layer of (100)-oriented o-Hf0.5Zr0.5O2 with an amorphous SiO2 underlayer, interstitial H (charge +1; 1.0 Å into the amorphous SiO2 from the interface; nearest its centre are H at 0.0 Å, O at 1.0 Å and O at 2.1 Å) in a stack | PBEsol on HSE06 geometries (remark: atoms' shifts narrowly missed their lab check; one small model of the interface; the alloy is an ordered stand-in) | initial-state O 1s binding-energy shift caused by the defect (one atom 2.9 Å from the defect's centre): 0.21 eV | initial-state Si 2p binding-energy shift caused by the defect (one atom 2.9 Å from the defect's centre): 0.24 eV | initial-state O 1s binding-energy shift caused by the defect (mean over 2 atoms 3.0 Å from the defect's centre): 0.19 eV | initial-state Hf 4f binding-energy shift caused by the defect (one atom 3.0 Å from the defect's centre): 0.07 eV | initial-state O 1s binding-energy shift caused by the defect (one atom 3.2 Å from the defect's centre, the 3rd highest in value of 3 sorts there): 0.14 eV | initial-state O 1s binding-energy shift caused by the defect (one atom 3.2 Å from the defect's centre, the 2nd highest in value of 3 sorts there): 0.23 eV
SiH3(NiPr2) on fluorinated anatase-phase TiO2(101) with terminal and bridging F densities of 5.2 and 5.2 nm⁻², molecularly adsorbed at 0.86 per nm² | r2SCAN+rVV10 (remark: the gap nearly closes, so it's sensitive to the cell and method) | deformation energy of the surface: 0.17 eV | deformation energy of the adsorbate: 0.09 eV | interaction energy of the deformed adsorbate and surface: -1.09 eV | nonlocal dispersion term of the adsorption energy: -0.39 eV
interstitial O near the interface of amorphous La2O3 on amorphous SiO2, 4.4 Å into the amorphous La2O3 from interface 1, bonded to 2 La + 1 Si at charge +2, bonded to 2 La + 1 Si at charge -2 | HISS (remark: one site in one model; a metastable level in HSE06; includes a wider rearrangement of the stack; the defect moves or rebonds away from this site; its depth differs with its charge; the same calculation in HSE06 missed its lab check) | transition level above valence band of amorphous La2O3 (-1/-2): 1.53 eV
the reaction WOF4* → WOF3* + F* on Si-terminated tetragonal WSi2(112) precovered with 5.6 I per nm², 1.24 nm² cell | optB88-vdW//rev-vdW-DF2 (remark: the same calculation in rev-vdW-DF2 missed its lab check on clean surfaces' barriers; the layer has a lower arrangement that the search missed; the surface itself rearranges; the layer rearranges into a higher form than its reference, and a lower one may exist; may include a further rebuilding of the surface; it binds differently on the clean surface; the clean surface's value is doubtful) | energy of the transition state less that on the clean surface, both relative to the gas: 1.11 eV